At the r2SCAN level, the (N(O)–W(In)) defect complex in InGaZnO4 (No. 10) (Ga and Zn ordered in rows, charge +2, on the In site with 6 O at 2.17 to 2.23 Å and the O site with 1 Ga at 1.94 Å and 3 In at 2.21 to 2.23 Å, atom: W with 1 N at 1.80 Å and 5 O at 1.95 to 2.35 Å, part of the defect) shows a ground-state Bader charge of W of 2.87 e.